Calculated properties

HSE06 gives tetragonal Li$_2$AgSbS$_4$ (#121) an electron effective mass of 0.33 electron masses. PBEsol gives monoclinic Lu$_2$NbBiO$_8$ (#5) a lowest optical phonon at the zone centre (negative if imaginary) of 80.08 cm⁻¹, a mean electronic relative permittivity of 5.981 and a long-wavelength refractive index (mean over directions) of 2.446. PBEsol predicts that Zn3AsBr3 (#6) (remark: doubtful) has a static dielectric constant of 9.0. MACE-MPA-0 (machine-learned potential) predicts that hexagonal La$_2$O (#186) has an elastic constant C44 of 5.58 GPa, a Poisson's ratio (Hill average) of 0.369, a longitudinal speed of sound in a polycrystal of 3.205 km/s, a transverse speed of sound in a polycrystal of 1.462 km/s and an elastic Debye temperature of 169.6 K. HSE06 gives cubic Au$_3$Cu (#221) ((110) biaxial strain, ε = -2%) (remark: doubtful: the k-mesh, or the interpolation on it, may be too coarse) a density of states within about 0.2 eV of the Fermi level of 0.252 states/eV per atom and a mean Fermi velocity of 9.980 10⁵ m/s. HSE12s gives tetragonal YCuZnAl$_2$ (#107) a lowest optical phonon at the zone centre (negative if imaginary) of 115.1 cm⁻¹. vdW-DF-cx predicts that trigonal MgLaCu$_2$Ge$_2$ (#164) (remark: doubtful: it includes the strain energy of another functional's geometry) has a formation energy of -0.48 eV per atom. r2SCAN predicts that cubic V$_3$RuN (#221) (remark: without LO-TO splitting) has a highest zone-center phonon of 723 cm⁻¹.